First-principles data

| formula | method | remark | result |
|---|---|---|---|
| cyclo[CCCH2CHCCCHCH2]* → CCHCH2CCCH2CHC* on Rh(211) | rev-vdW-DF2 | - | C–C distance at the transition state (breaking bond) 1.94 angstrom; ν‡ (magnitude of the imaginary frequency, fixed slab) 555 cm^-1; q_Bader(ads) at the TS -0.78 e; ZPE correction to E_a,fwd -0.06 eV |
| gas-phase reaction BCl3 + H2O → BCl2(OH) + HCl | transition-state theory on PBE0-D3(BJ) | not checked against measurements; the barrier from the reactants' complex may be much higher | log10 of the pseudo-first-order rate constant in s⁻¹ at 100 Pa of co-reactant and 200 °C -0.5; log10 of the pseudo-first-order rate constant in s⁻¹ at 100 Pa of co-reactant and 300 °C 0.1; log10 of the pseudo-first-order rate constant in s⁻¹ at 100 Pa of co-reactant and 400 °C 0.6 |